Simulation summary

InGaZnO4 in a low-density amorphous state at 5.24 g/cm³, Ga atom (bonded to 4 O; 2.70 Å from the defect) at interstitial H (charge -1; as H on metal; nearest metals Zn at 1.6 Å, Zn at 2.6 Å, Ga at 2.7 Å, Zn at 3.1 Å and In at 3.1 Å) by r²SCAN (remark: not checked against measurements; a learned potential made the glass; usually not the lowest form at this charge; without the cell's charged background, about 0.2 eV higher per unit of positive charge; with the core hole its sign may differ) => initial-state Ga 1s core-level binding energy shift relative to the Ga average in the defect-free film 0.15 eV, defect-induced initial-state shift in the Ga 1s binding energy of the same atom -0.12 eV